DFT results

r2SCAN predicts that Ca2Ge7O16 (space group P-4b2, tetragonal) has a shear modulus of 35 GPa and a Young's modulus of elasticity of 97 GPa. r2SCAN predicts that In23Sc8Li (space group P4/mmm, tetragonal) has a shear modulus of 33 GPa and a Young's modulus of elasticity of 85 GPa.